DFT results

DFT (PBE) gives B incorporated on the Si sublattice (site 2 of 2) in trigonal SnSiC2 (space group P3m1) (x_B = 12.5%) a calculated largest energy gap near the Fermi level of 1.244 eV and a calculated E_LUMO − E_HOMO of 0.000 eV. DFT (PBE) predicts that trigonal Rh2Ir(11-20) surface (space group P-3m1) (5.4 Å thick film) has an average DOS within approximately ±0.2 eV of the Fermi level of 2.114 states/eV per atom. DFT (PBEsol) predicts that tetragonal TaO2(110) surface (space group I4_1/amd) (5.7 Å thick film) has an average DOS within approximately ±0.2 eV of the Fermi level of 0.377 states/eV per atom. DFT (PBE) gives Sn incorporated on the Zr sublattice in trigonal Ti2ZrN3 (space group P-3m1) (substituted fraction x = 1/4) an average DOS within approximately ±0.4 eV of the Fermi level of 0.399 states/eV per atom. DFT (PBE) gives P incorporated on the S sublattice (next to 2 Mg and 2 Zn) in orthorhombic Zn3MgS4 (space group Pmm2) (+3% equibiaxial strain parallel to (001), P doping level 12.5%) a unit cell dimension a of 4.009 angstrom, a length of lattice vector b of 8.027 angstrom, a c-axis length of 5.328 angstrom, a doped-site bond distance d_avg, averaged over the 4 nearest neighbours of 2.434 angstrom and a volumetric strain based on volume per atom of 0.535 %. PBE+D3(BJ) gives a sheet of CdTeMoO6 (space group P-421m) (1 layer) a conduction band minimum below the vacuum level of 4.76 eV. DFT (PBEsol) gives a neutral missing Zn atom in tetragonal SnZn4SiO8 (space group I-4) (28-atom supercell, elemental reference states) a defect formation energy of 6.22 eV. MS2 predicts that orthorhombic Sn4Cu(110) surface (space group Ccce) (5.5 Å thick film) has a work function of 4.41 eV.